First-principles data

1. AsAuSr2 [Fm-3m]: r²SCAN (remark: without LO-TO splitting) highest zone-center phonon 126 cm⁻¹
2. BaGeLi2S2Se2 [Fmm2], in the unit cell of Li2PbGeSe2S2: PET-OMAD-S (machine-learned potential) (remark: without LO-TO splitting) highest zone-center phonon 392 cm⁻¹
3. Au2Ga2GeO6 [C2/m], at 9 GPa: DD-r2SCANH calculated smallest direct gap 2.327 eV
4. Ag2HgSe4Si [Pmn21]: PBEsol bulk modulus 55 GPa
5. AgAuZr2 [P4/mmm]: HISS calculated band gap 0.00 eV
6. Ag2LaMg [R-3m]: MACE-MPA-0 (machine-learned potential) elastic constant C44 25.66 GPa, Poisson's ratio (Hill average) 0.329, longitudinal speed of sound in a polycrystal 3.528 km/s, transverse speed of sound in a polycrystal 1.781 km/s, elastic Debye temperature 204.4 K
7. ordered In0.5Al0.25Ga0.25Te [Cm]: PET-MAD-S 1.6 (machine-learned potential) formation energy -0.41 eV per atom
8. Pb4Se4TeZn [I4/m]: GFN1-xTB (tight binding) volume 26.5 Å³ per atom
9. ordered Mo2.5W0.5Pt [C2/m]: r²SCAN volume 15.6 Å³ per atom
10. Cr3Si [Pm-3n], biaxial ε∥ = -3.6%, (001) plane: r²SCAN density 7.171 g/cm³, mean distance to the nearest neighbour 2.253 Å, shortest distance from Si to its first shell of neighbours 2.415 Å, longest distance from Si to its first shell of neighbours 2.527 Å, strain normal to the (001) plane 2.030 %; vs experimental value: unstrained Cr3Si (A15, Pm-3n): density = 6.5 g/cm³
11. AgNb5 [Cmmm], -3% strain applied along the [100] axis: MACE-MPA-0 (machine-learned potential) energy relative to the unstrained cell 5.001 meV/atom, uniaxial stress, positive in tension -2.891 GPa
12. ordered CsNa0.5Li0.5Te0.25Se0.75 [Fmm2], at 3 GPa: PBEsol volume 28.5 Å³ per atom
13. NaS2Sc [R-3m], in the unit cell of ScCuS2: r²SCAN lowest optical phonon at the zone centre (negative if imaginary) -182.9 cm⁻¹, mean electronic relative permittivity 5.108, long-wavelength refractive index (mean over directions) 2.260, birefringence (extraordinary less ordinary index) -0.504
14. WC-type VN [P-6m2]: r²SCAN (remark: doubtful) phonon-limited resistivity at 300 K 20.1 μΩ cm; vs experimental value: VN (Fm-3m): resistivity = 85.9 μΩ cm
15. InGa3As4 [Pmm2], -1% biaxial strain in the (010) plane: r²SCAN (remark: without LO-TO splitting) highest zone-center phonon 269 cm⁻¹
16. NbW5Ta2 [I4/mmm]: LDA volume 16.0 Å³ per atom
17. CsF6Os [R-3m]: vdW-DF-C09 largest spin moment on one atom 2.012 μB
18. I6InNa2Sb [R3]: PBEsol volume 39.7 Å³ per atom
19. BaS2Sn [P21/m]: PBEsol density 4.705 g/cm³, mean distance to the nearest neighbour 2.839 Å, lattice constant a 4.485 Å, lattice constant b 4.278 Å, lattice constant c 11.86 Å, β of the conventional cell 96.45 °; vs experimental value: BaS2Sn (monoclinic, P21/c): density = 4.6298 g/cm³ (from X-ray cell)
20. Br2PtSe [P21/m], in the unit cell of PtTeBr2: HSE06 calculated smallest direct gap 2.235 eV
21. MoNiRuW [Pmm2]: PBEsol density of states within about 0.2 eV of the Fermi level 0.939 states/eV per atom, mean Fermi velocity 3.469 10⁵ m/s, shear modulus (Hill average) 111.8 GPa, Young's modulus (Hill average) 297.7 GPa, Drude plasma energy (mean over directions) 5.398 eV, resistivity times mean free path, ρλ (mean over directions) 7.399 10⁻¹⁶ Ω m²
22. RuIr3 [Pm-3m]: PET-OMAD-S (machine-learned potential) energy relative to the I4/mmm structure -0.41 meV/atom
23. BaFeO3 [Pm-3m], biaxial ε∥ = -1.5%, (001) plane: PBEsol lowest optical phonon at the zone centre (negative if imaginary) 154.8 cm⁻¹
24. IrMo5 [Cmmm]: r²SCAN volume 15.5 Å³ per atom